Simulation summary

- diamond cubic Si, nearest-neighbor Pt_Si–O_i pair, charge +1, spin 1/2, about Cs symmetry, nucleus: Si with 4 Si at 2.35 to 2.37 Å, 5.89 Å from the atom with the most spin, mean of 2 alike: DD-PBE0 on HSE06 geometries (remark: probably depends on the cell's size) net unpaired spin inside the atomic Voronoi polyhedron 0.012 electrons